Computed values

We ran PET-OMat-S (machine-learned potential) on HfTi2N2O (space group I4mm, #107) ((001) plane strained biaxially by -4.5%, remaining dimensions unchanged) and found that its ΔE vs. the undeformed cell is 98.53 meV per atom and its mean in-plane normal stress in the tension-positive convention is -37.94 GPa.
When InGaO3 (space group Cm, #8) ((100) in-plane biaxial strain of +1.5%) is calculated with DFT (PBE), the a-axis length is 12.27 Å, the cell parameter along the b axis is 3.274 Å, the c-axis length is 6.542 Å, the ρ is 6.126 g/cm3, the average nearest-neighbor distance ⟨dNN⟩ is 1.984 Å and the shortest center-to-vertex distance in the Ga coordination polyhedron is 1.905 Å.
We ran GFN1-xTB (tight binding) on Si3C2Ge (space group P3m1, #156) (P = 4 GPa) (remark: doubtful: the average over energy may be far from the value at the Fermi level itself, and can even change the other way) and found that its near-Fermi-level density of states (DOS, window half-width ≈ 0.4 eV) is 0.289 states/eV per atom.
When Au3InSb (space group P2/m, #10) (under uniaxial strain of +3% in the [001] direction) is calculated with DFT (PBEsol) (remark: doubtful), the ΔE vs. the undeformed cell is 2.439 meV per atom.